Simulation summary

a single Nb adatom on Re(0001) by r²SCAN+rVV10 -> distance to the nearest Re atom (at its lowest site) 2.49 Å, height above the clean surface's outermost atom (at its lowest site) 1.93 Å, Bader charge (at its lowest site) 0.69 e, magnitude of its Hirshfeld spin moment (at its lowest site) 0.00 μB, energy in the hcp hollow less that in the fcc hollow -0.027 eV